Simulation summary

HSE06 gives a SrBe<sub>2</sub>N<sub>2</sub>(100) slab (I4/mcm) (5.6 Å thin film) an ionisation energy of 4.7 eV. PBEsol predicts that a neutral vacancy on the Se sublattice (site 1 of 2) in ordered PbS<sub>0.4</sub>Se<sub>0.6</sub> (Immm) (relative to the pure elements, supercell of 30 atoms) has a defect formation energy of 2.1 eV. r2SCAN gives HfPt<sub>6</sub>Ag (P4/mmm) a mean density of states in a window of roughly ±0.4 eV centred on E<sub>F</sub> of 0.747 states/eV per atom. HSE06 gives an ordered Hf<sub>0.75</sub>Ti<sub>0.25</sub>P(11-20) slab (P3m1) (7.2 Å thin film) (remark: doubtful: it includes the strain energy of another functional's geometry) a surface energy of 1.8 J/m². PBEsol gives Mn on the Ti site in TiNb<sub>2</sub>Al<sub>2</sub> (P4/mbm) (substitution level 1/6) (remark: doubtful) a total spin magnetic moment of the cell of 1.738 μB. PET-OMat-S (machine-learned potential) predicts that Mg<sub>2</sub>Co<sub>3</sub>CuO<sub>6</sub> (Pm) (remark: not the ground state) has a bulk modulus B<sub>0</sub> of 138 GPa. SOGGA11 predicts that a neutral vacancy on the S sublattice in ScAsS (P4/nmm) (relative to the pure elements, supercell of 48 atoms) (remark: doubtful: it includes the strain energy of another functional's geometry) has a defect formation energy of 3.0 eV. r2SCAN+D3(BJ) predicts that Li3AlGa2O6 (Cm) has a formation energy from the elements of -2.3 eV per atom. r2SCAN+D3(BJ) gives a neutral As-on-Ga antisite defect (site 2 of 2) in Ga<sub>4</sub>Al<sub>3</sub>As<sub>7</sub> (P1) (relative to the pure elements, supercell of 42 atoms) (remark: doubtful: it includes the strain energy of another functional's geometry) a defect formation energy of 2.3 eV. r2SCAN predicts that the (110) surface of IrNiSi (F-43m) (15.4 Å film) has a surface energy of 2.2 J/m². HISS predicts that Hf on the Y site (10-fold site) in Y<sub>2</sub>NiGe<sub>6</sub> (Pm) (substitution level 1/8) has a mean density of states in a window of roughly ±0.4 eV centred on E<sub>F</sub> of 0.191 states/eV per atom. r2SCAN+rVV10 gives a neutral Mg-on-Sb antisite defect (site 3 of 3) in MgLa<sub>2</sub>Ni<sub>3</sub>Sb<sub>4</sub> (P-4m2) (relative to the pure elements, supercell of 30 atoms) a defect formation energy of 2.4 eV. r2SCAN gives a neutral Cu-on-Au antisite defect (11-fold site) in Au<sub>7</sub>CuAl<sub>2</sub> (I4/mmm) (30-atom supercell) a mean outward relaxation of the nearest neighbours around the defect of -0.065 Å and a largest host-atom relaxation distance of 0.166 Å. r2SCAN predicts that neutral interstitial F in Ge<sub>3</sub>PO<sub>4</sub>F<sub>3</sub> (P1) (33-atom supercell) has a total spin magnetic moment of the cell of 1 μB and a largest local spin magnetic moment μ<sub>spin</sub> of 0.211 μB. r2SCAN+rVV10 gives neutral interstitial O in W<sub>2</sub>TiMoTe<sub>8</sub> (P-6m2) (36-atom supercell) a mean density of states in a window of roughly ±0.4 eV centred on E<sub>F</sub> of 0.267 states/eV per atom. BEEF-vdW gives Hf on the La site in LaPd<sub>4</sub>Al (Cmmm) (substitution level 1/6) a mean density of states in a window of roughly ±0.4 eV centred on E<sub>F</sub> of 0.415 states/eV per atom. HSE06 gives a RaAg<sub>2</sub>SiSe<sub>4</sub>(001) slab (I222) (12.5 Å thin film) an E<sub>vac</sub> − E<sub>CBM</sub> of 3.3 eV. r2SCAN gives a (110)-cut slab of ordered CaSnAs<sub>0.5</sub>P<sub>0.5</sub> (ca. 12 Å thick) a WF of 3.9 eV. r2SCAN+SOC gives Zr substituting for Hf in Hf3Ti3GeSi2 (P31m) (1 in 9) (remark: doubtful: it includes the strain energy of another functional's geometry) an energy of substitution of -0.2 eV. HSE06 predicts that Nb<sub>3</sub>VS<sub>6</sub> (P6<sub>3</sub>22) has a largest local spin magnetic moment μ<sub>spin</sub> of 1.876 μB. PBEsol predicts that W substituting for Ti (next to 4 Co, 4 Ru and 6 Ti) in Ti3RuCoCu (P4mm) (1 in 12) has a mean density of states in a window of roughly ±0.4 eV centred on E<sub>F</sub> of 0.964 states/eV per atom. HISS predicts that a Nb<sub>2</sub>Rh<sub>3</sub>Zn(110) slab (P4/mmm) (6.1 Å thin film) (remark: doubtful: it includes the strain energy of another functional's geometry) has a surface energy of 2.3 J/m². PET-OMAD-S+D3(BJ) (machine-learned potential) predicts that neutral interstitial Cd in Cd<sub>5</sub>ZnS<sub>2</sub>Te<sub>4</sub> (P3m1) (relative to the pure elements, supercell of 48 atoms) has a defect formation energy of 1.6 eV. PBEsol predicts that Ir<sub>2</sub>Si (Fm-3m) has an elastic constant C<sub>44</sub> of 43.24 GPa, a Hill-averaged Poisson ratio of 0.379, a polycrystalline P-wave velocity of 4.886 km s⁻¹, a shear sound speed (polycrystalline) of 2.156 km s⁻¹ and an elastic Debye temperature θ<sub>D</sub> of 296.5 K.